Simulation summary

crystal, space group, functional, remark, formation energy [eV per atom]
trigonal Zr4S3SeTe4, P3m1, r2SCAN meta-GGA, doubtful: it includes the strain energy of another functional's geometry, -1.4
TiHf2TaSi4, Pmmm, PET-OMat-S (machine-learned potential), -, -0.4